Computed values

Within DFT-LDA, HgLiRbF₆ [P312] is found to have a mean density of states in a window of roughly ±0.2 eV centred on EF of 1.103 states/eV per atom.
the (010) MoW₂Ta surface [Immm] (8.9 Å film) was studied in DFT-LDA, where its mean density of states in a window of roughly ±0.2 eV centred on EF equals 0.679 states/eV per atom.
Within r²SCAN-L, the (10-10) PbZnCa surface [P6₃mc] (12.2 Å film) is found to have a mean density of states in a window of roughly ±0.2 eV centred on EF of 0.420 states/eV per atom.
The (100) surface of Ag2Zn3Ga2 [C2/m] (13.0 Å film) was studied in DFT-LDA (remark: doubtful), where its mean density of states in a window of roughly ±0.2 eV centred on EF equals 0.346 states/eV per atom.
Within DFT (r2SCAN), the (001) MoW₈Nb₂ surface [C2/m] (20.5 Å film) is found to have a mean density of states in a window of roughly ±0.2 eV centred on EF of 0.567 states/eV per atom.
the (110) Ru₂Sc₃Mg surface [P4/mmm] (9.1 Å film) was studied in WC (remark: doubtful), where its mean density of states in a window of roughly ±0.2 eV centred on EF equals 0.844 states/eV per atom.
Within optB88-vdW, Hf₃S₂SeTe₃ [R3] is found to have a mean density of states in a window of roughly ±0.2 eV centred on EF of 0.129 states/eV per atom.
Within MS-B86bl, the (0001) Zn₃Zr surface [P6₃/mmc] (4.3 Å film) (remark: doubtful) is found to have a mean density of states in a window of roughly ±0.2 eV centred on EF of 0.796 states/eV per atom.
Within rVV10, an isolated sheet of Ni₂NbTe₂Se [P2₁/m] (1 layer) is found to have a mean density of states in a window of roughly ±0.2 eV centred on EF of 0.521 states/eV per atom.
The (010) surface of PtNi3 [C2/m] (6.5 Å film) was studied in DFT (PBEsol), where its mean density of states in a window of roughly ±0.2 eV centred on EF equals 1.623 states/eV per atom, its spin polarisation near the Fermi level equals -72.07 % and its largest atomic spin magnetic moment equals 0.846 Bohr magnetons.
Within DFT (PBEsol), the (110) PdNbTiHf surface [P4mm] (4.6 Å film) is found to have a mean density of states in a window of roughly ±0.2 eV centred on EF of 1.391 states/eV per atom.
Within DFT (PBEsol), the (010) surface of Pd13Si2 [P-1] (12.0 Å film) is found to have a mean density of states in a window of roughly ±0.2 eV centred on EF of 0.839 states/eV per atom.
Within hybrid DFT (HSE06), the (110) lanthanum monoxide surface [I-43m] (10.5 Å film) is found to have a mean density of states in a window of roughly ±0.2 eV centred on EF of 0.496 states/eV per atom.
The (100) surface of Pd7BiTe2 [I4/mmm] (4.3 Å film) was studied in hybrid DFT (HSE06), where its mean density of states in a window of roughly ±0.2 eV centred on EF equals 0.292 states/eV per atom.
An isolated sheet of MoTaS₃Se [Cm] (1 layer) was studied in rVV10, where its mean density of states in a window of roughly ±0.2 eV centred on EF equals 0.575 states/eV per atom.
Within HSEsol, InY₂N [Cmcm] is found to have a mean density of states in a window of roughly ±0.2 eV centred on EF of 0.591 states/eV per atom.